We ran r2SCAN meta-GGA on rhombohedral Y2SbSe (#166) (lattice fixed to that of Sc2SbSe) (remark: without LO-TO splitting) and found that its maximum zone-center phonon frequency (no LO-TO splitting) is 248 cm^-1.
When trigonal KLiPdCl6 (#149) is calculated with r2SCAN meta-GGA (remark: without LO-TO splitting), the maximum zone-center phonon frequency (no LO-TO splitting) is 346 cm^-1.
When monoclinic Tl2PdHgBr6 (#12) (lattice fixed to that of Tl2PdHgCl6) is calculated with GGA-PBEsol (remark: without LO-TO splitting), the maximum zone-center phonon frequency (no LO-TO splitting) is 270 cm^-1.
When BeHgGeSe4 (I-4) is calculated with HISS (remark: without LO-TO splitting), the maximum zone-center phonon frequency (no LO-TO splitting) is 497 cm^-1.